DFT results

Li2NiP2 [P4/mbm] by HSE06 → calculated energy band gap 0.00 eV